Simulation summary

Q: What does HSE06 + spin-orbit coupling give for n-type carriers in Cd1 Cu2 Ge1 S3 Se1 in Cm?
A: The Seebeck coefficient S at T = 900 K and doping concentration 1e+18 cm⁻³ is -416 μV K⁻¹, the Seebeck coefficient S at T = 900 K and doping concentration 1e+19 cm⁻³ is -227 μV K⁻¹ and the Seebeck coefficient S at T = 900 K and doping concentration 1e+20 cm⁻³ is -101 μV K⁻¹.

Q: What does HSE06 + spin-orbit coupling give for n-type carriers in As2 La1 P1 in Pm?
A: The Seebeck coefficient S at T = 900 K and doping concentration 1e+18 cm⁻³ is -18 μV K⁻¹, the Seebeck coefficient S at T = 900 K and doping concentration 1e+19 cm⁻³ is -35 μV K⁻¹ and the Seebeck coefficient S at T = 900 K and doping concentration 1e+20 cm⁻³ is -98 μV K⁻¹.

Task: estimate the r2SCAN + spin-orbit coupling result for holes in calcium scandium oxide (CaSc2O4) in Fd-3m.
Answer: Seebeck coefficient S at T = 900 K and doping concentration 1e+18 cm⁻³ 857 μV K⁻¹, Seebeck coefficient S at T = 900 K and doping concentration 1e+19 cm⁻³ 659 μV K⁻¹, Seebeck coefficient S at T = 900 K and doping concentration 1e+20 cm⁻³ 460 μV K⁻¹ and Seebeck coefficient S at T = 900 K and doping concentration 1e+21 cm⁻³ 262 μV K⁻¹

Task: estimate the r2SCAN + spin-orbit coupling result for electrons in kyawthuite (BiSbO4) in C2/c.
Answer: Seebeck coefficient S at T = 900 K and doping concentration 1e+18 cm⁻³ -650 μV K⁻¹, Seebeck coefficient S at T = 900 K and doping concentration 1e+19 cm⁻³ -452 μV K⁻¹, Seebeck coefficient S at T = 900 K and doping concentration 1e+20 cm⁻³ -257 μV K⁻¹ and Seebeck coefficient S at T = 900 K and doping concentration 1e+21 cm⁻³ -88 μV K⁻¹

Q: What does HSE06 + spin-orbit coupling give for n-type carriers in strontium magnesium tantalate (Sr3MgTa2O9) in P-3m1?
A: The Seebeck coefficient S at T = 900 K and doping concentration 1e+18 cm⁻³ is -664 μV K⁻¹, the Seebeck coefficient S at T = 900 K and doping concentration 1e+19 cm⁻³ is -467 μV K⁻¹, the Seebeck coefficient S at T = 900 K and doping concentration 1e+20 cm⁻³ is -282 μV K⁻¹ and the Seebeck coefficient S at T = 900 K and doping concentration 1e+21 cm⁻³ is -141 μV K⁻¹.

Q: What does r2SCAN + spin-orbit coupling give for holes in Ag1 F10 P1 Xe2 in I4/mcm?
A: The Seebeck coefficient S at T = 900 K and doping concentration 1e+18 cm⁻³ is 716 μV K⁻¹, the Seebeck coefficient S at T = 900 K and doping concentration 1e+19 cm⁻³ is 518 μV K⁻¹, the Seebeck coefficient S at T = 900 K and doping concentration 1e+20 cm⁻³ is 320 μV K⁻¹ and the Seebeck coefficient S at T = 900 K and doping concentration 1e+21 cm⁻³ is 127 μV K⁻¹.

Task: estimate the r2SCAN + spin-orbit coupling result for electrons in BiGaO3 in Pcca.
Answer: Seebeck coefficient S at T = 900 K and doping concentration 1e+18 cm⁻³ -517 μV K⁻¹, Seebeck coefficient S at T = 900 K and doping concentration 1e+19 cm⁻³ -321 μV K⁻¹ and Seebeck coefficient S at T = 900 K and doping concentration 1e+20 cm⁻³ -144 μV K⁻¹

Q: What does HSE06 + spin-orbit coupling give for n-type carriers in Cd1 Hg2 S2 Se1 in Cmc21?
A: The Seebeck coefficient S at T = 900 K and doping concentration 1e+18 cm⁻³ is -324 μV K⁻¹ and the Seebeck coefficient S at T = 900 K and doping concentration 1e+19 cm⁻³ is -156 μV K⁻¹.

Q: What does HSE06 + spin-orbit coupling give for holes in Ba2 H6 Ru1 in Fm-3m (remark: The holes are so heavy that they may hop rather than move in bands, which the calculation assumes)?
A: The Seebeck coefficient S at T = 900 K and doping concentration 1e+18 cm⁻³ is 887 μV K⁻¹, the Seebeck coefficient S at T = 900 K and doping concentration 1e+19 cm⁻³ is 689 μV K⁻¹, the Seebeck coefficient S at T = 900 K and doping concentration 1e+20 cm⁻³ is 491 μV K⁻¹ and the Seebeck coefficient S at T = 900 K and doping concentration 1e+21 cm⁻³ is 295 μV K⁻¹.

Task: estimate the HSE06 + spin-orbit coupling result for holes in LiTlHPO3 in C2.
Answer: Seebeck coefficient S at T = 900 K and doping concentration 1e+18 cm⁻³ 806 μV K⁻¹, Seebeck coefficient S at T = 900 K and doping concentration 1e+19 cm⁻³ 608 μV K⁻¹, Seebeck coefficient S at T = 900 K and doping concentration 1e+20 cm⁻³ 409 μV K⁻¹ and Seebeck coefficient S at T = 900 K and doping concentration 1e+21 cm⁻³ 210 μV K⁻¹

Q: What does r2SCAN + spin-orbit coupling give for holes in Rh1 Si1 Ta1 in Pnma (remark: The undoped crystal's own electrons and holes change the coefficient by 10 μV/K or more up to 10²¹ per cm³ at 300 K, up to 10²¹ at 600 K and up to 10²¹ at 900 K, and the second set's often at heavier doping and lower temperature too. Those values hang on the overlap, and on giving electrons and holes the same relaxation time. HSE06 gives these bands no gap)?
A: The Seebeck coefficient S at T = 900 K and doping concentration 1e+18 cm⁻³ is 1 μV K⁻¹, the Seebeck coefficient S at T = 900 K and doping concentration 1e+19 cm⁻³ is 1 μV K⁻¹, the Seebeck coefficient S at T = 900 K and doping concentration 1e+20 cm⁻³ is 3 μV K⁻¹ and the Seebeck coefficient S at T = 900 K and doping concentration 1e+21 cm⁻³ is 12 μV K⁻¹.

Task: estimate the r2SCAN + spin-orbit coupling result for n-type carriers in Li1 Sb1 Yb1 in Pnma (remark: The undoped crystal's own electrons and holes change the coefficient by 10 μV/K or more up to 10²¹ per cm³ at 300 K, up to 10²¹ at 600 K and up to 10²¹ at 900 K, and the second set's often at heavier doping and lower temperature too. Those values hang on the overlap, and on giving electrons and holes the same relaxation time. r2SCAN can close a real gap).
Answer: Seebeck coefficient S at T = 900 K and doping concentration 1e+18 cm⁻³ -73 μV K⁻¹, Seebeck coefficient S at T = 900 K and doping concentration 1e+19 cm⁻³ -73 μV K⁻¹, Seebeck coefficient S at T = 900 K and doping concentration 1e+20 cm⁻³ -72 μV K⁻¹ and Seebeck coefficient S at T = 900 K and doping concentration 1e+21 cm⁻³ -64 μV K⁻¹